Simulation summary

When an O atom (bonded to 1 In and 3 Ga at 1.87 to 2.29 Å) in amorphous indium-gallium oxide (1:5 In:Ga) (pristine, quenched model 8) is calculated with r²SCAN with semicore states (remark: such values missed their lab check; a learned potential made the glass), the electric quadrupole coupling constant C_Q of the O-17 nucleus is -3.31 MHz.